Computed values

transition-state theory on r2SCAN+rVV10 predicts that Mg_1 on clean ZrN(100) (remark: this method missed its lab check on barriers; the program warned about an electronic state) has a rate per path of hopping in the easiest direction (25 °C) of 29000 s⁻¹, a rate per path of hopping in the easiest direction (100 °C) of 1.4e+06 s⁻¹, a rate per path of hopping in the easiest direction (250 °C) of 1.3e+08 s⁻¹ and a rate per path of hopping in the easiest direction (400 °C) of 1.5e+09 s⁻¹. DFT-PBEsol gives an anatase TiO2 supercell of 24 formula units with 2 Ti replaced by Ga and 1 O vacancy (lowest arrangement found, stress-free, space group P2/m) (remark: not checked against measurements; its symmetry isn't settled) a lowest zone-center optical phonon (71-atom cell, no LO-TO splitting) of 21 cm-1 and a highest zone-center optical phonon (71-atom cell, no LO-TO splitting) of 945 cm-1.